{"compound": "HfZr6Rh2", "space_group": "C2/m", "method": "r2SCAN", "stiffness matrix element C44 [GPa]": 30.1, "stiffness matrix element C55 [GPa]": 47.0, "stiffness matrix element C66 [GPa]": 47.8, "stiffness matrix element C15 [GPa]": -8.5, "stiffness matrix element C25 [GPa]": -8.6, "stiffness matrix element C35 [GPa]": 4.8}
{"compound": "CrKO4Sr", "space_group": "Pnma", "method": "r2SCAN+U", "remark": "elastically unstable", "stiffness matrix element C44 [GPa]": -12.1, "stiffness matrix element C55 [GPa]": 33.0, "stiffness matrix element C66 [GPa]": 27.4}